DFT results

ruthenium iridium gallium germanide RuIrGaGe (space group F-43m) by r2SCAN meta-GGA -> ε″ (interband, 0.5 eV) 85, ε″ (interband, 0.75 eV) 38, ε″ (interband, 1 eV) 25, ε″ (interband, 1.25 eV) 23, ε″ (interband, 1.5 eV) 19, ε″ (interband, 2 eV) 16
intermetallic Ni3Ir (space group Pmm2) by r2SCAN meta-GGA -> ε″ (interband, 3 eV) 15, ε″ (interband, 5 eV) 5.2
GeNbS3 (space group Pnma) by r²SCAN+rVV10 -> ε″ (interband, 3 eV) 2.8, ε″ (interband, 5 eV) 8.7
copper palladium selenide CuPd2Se2 (space group Ibam) by r2SCAN meta-GGA -> ε″ (interband, 3 eV) 8.9, ε″ (interband, 5 eV) 6.0
Rh3Si4 (space group Pnma) by r2SCAN meta-GGA -> ε″ (interband, 3 eV) 16, ε″ (interband, 5 eV) 11
intermetallic Fe3Sn (space group Pmmn) by r2SCAN meta-GGA -> ε″ (interband, 0.5 eV) 74, ε″ (interband, 0.75 eV) 45, ε″ (interband, 1 eV) 29, ε″ (interband, 1.25 eV) 21, ε″ (interband, 1.5 eV) 17, ε″ (interband, 2 eV) 16
intermetallic Ba4Pd (space group I4/mmm) by r²SCAN+rVV10 -> ε″ (interband, 0.5 eV) 39, ε″ (interband, 0.75 eV) 32, ε″ (interband, 1 eV) 25, ε″ (interband, 1.25 eV) 18, ε″ (interband, 1.5 eV) 14, ε″ (interband, 2 eV) 8.8
gadolinium protactinium manganese silicide GdPaMn4Si4 (space group P4/mmm) by r2SCAN meta-GGA -> ε″ (interband, 0.5 eV) 41, ε″ (interband, 0.75 eV) 31, ε″ (interband, 1 eV) 29, ε″ (interband, 1.25 eV) 24, ε″ (interband, 1.5 eV) 21, ε″ (interband, 2 eV) 18
Au6In2Si (space group R-3m) by r2SCAN meta-GGA -> ε″ (interband, 3 eV) 9.0, ε″ (interband, 5 eV) 4.5
Y6Ag5Zn (space group Cmmm) by r2SCAN meta-GGA -> ε″ (interband, 3 eV) 6.3, ε″ (interband, 5 eV) 4.5
intermetallic Y2Zn3Ga5 (space group Ibam) by r2SCAN meta-GGA -> ε″ (interband, 0.5 eV) 27, ε″ (interband, 0.75 eV) 43, ε″ (interband, 1 eV) 42, ε″ (interband, 1.25 eV) 35, ε″ (interband, 1.5 eV) 35, ε″ (interband, 2 eV) 30
Y3Pt4Al7 (space group C2/m) by r2SCAN meta-GGA -> ε″ (interband, 3 eV) 9.6, ε″ (interband, 5 eV) 8.2